OsMg2H6 (space group Fm-3m, no. 225) by r²SCAN => crystallographic density Dx 5.55 g/cm^3, formation energy with respect to competing phases -122 meV per atom, atomisation energy per atom 3.24 eV/atom